First-principles data

When brannerite-type cadmium metavanadate (space group C2/m) is calculated with DD-r²SCANH with spin-orbit coupling, the excess of the least direct gap over the band gap by DD-r2SCANH is 0.06 eV.
We ran DD-r²SCANH with spin-orbit coupling on zirconium titanate (ZrTiO4) (space group Pnc2) and found that its excess of the least direct gap over the band gap by DD-r2SCANH is 0.00 eV.